Calculated properties

Crystal & Space group & Theory & Maximum zone-centre phonon frequency ω_max of the modelled cell [1/cm] \\
\hline
MgGaAlS3Te & P1 & HSE06 & 438.1 \\
CdCl2 & R-3m & PET-OMAD-S+D3(BJ) (machine-learned potential) & 242.4 \\
HgCdSTe & P3m1 & LDA & 258.3 \\
LuSeH & P-6m2 & r²SCAN & 1106 \\